Calculations on the reaction [C6H6N]* + GaMe3 → Me* + [C6H6N]GaMe2 (GaMe3 = trimethylgallium) at a full inhibitor layer of aniline (bound by aniline → C6H6N* + ½ H2; 4.5 per nm²), less one molecule per cell, on bare TiN(100) surface (supercell area of 1.78 nm²) with r2SCAN+rVV10 yield a QTAIM charge of the reacting Ti atom at the transition state of 1.96 e, a QTAIM charge of the reacting N atom at the transition state of -1.28 e, a QTAIM charge of the reacting Ga atom at the transition state of 1.45 e and a QTAIM charge of the reacting C atom at the transition state of -0.54 e.